First-principles data

compound & space group & system & theory & result \\
\hline
ordered Ba$_3$Sb$_{1.5}$As$_{0.5}$ & P2$_1$/c & recoil-free γ-ray resonance absorption by antimony-121 & r2SCAN+rVV10 & average Mössbauer isomer shift (IS) referenced to InSb 0.91 mm/s \\
Rb$_2$SiTeSe$_2$ & C2/m & - & r2SCAN+rVV10 & zz component of the Si electric-field-gradient tensor in its principal axis system -3.12 ×10²¹ V/m²; Si quadrupolar asymmetry parameter η$_Q$ 0.65; zz component of the Te electric-field-gradient tensor in its principal axis system 54.6 ×10²¹ V/m²; Te quadrupolar asymmetry parameter η$_Q$ 0.04 \\
antiperovskite Rb3AuO & Pm-3m & - & HSE06 hybrid DFT & calculated E$_{gap}$ 0.99 eV \\
In$_8$Ga$_6$Sn & R-3 & - & r2SCAN meta-GGA & width of the hyperbolic frequency range 0.00 eV; avg. Im ε$_{inter}$ for λ from 800 to 2500 nm 101 \\
LaAuO$_3$ & P2$_1$/m & - & r2SCAN meta-GGA & first-neighbor distance r(Au–O) 2.00 Å; first-neighbor distance r(La–O) 2.41 Å \\
AsS$_2$ & C2/m & - & r2SCAN+rVV10 & convex hull distance ΔE$_{hull}$ 59 meV atom⁻¹; cohesive energy of the solid 3.16 eV per atom; ρ$_{calc}$ 3.58 g/cm^3 \\
BaIr$_2$Ge$_2$ & Fddd & - & r2SCAN meta-GGA & avg. Im ε$_{inter}$ for λ from 800 to 2500 nm 23 \\
MgCu$_3$Si$_2$ & Immm & - & r2SCAN meta-GGA & reflectivity (450 nm) 51 %; reflectivity (550 nm) 35 %; reflectivity (633 nm) 49 %; reflectivity (650 nm) 53 % \\